{"compound": "an O vacancy in amorphous InGaZnO4 of low density (5.24 g/cm³)", "system": "168-atom sample no. 1, Fermi level at the conduction band minimum, against ½O2", "method": "HISS", "remark": "a learned potential made the glass; not checked against measurements", "formation energy at the most stable site (charge +2) [eV]": 3.90, "formation energy at the most stable site (charge 0) [eV]": 2.69}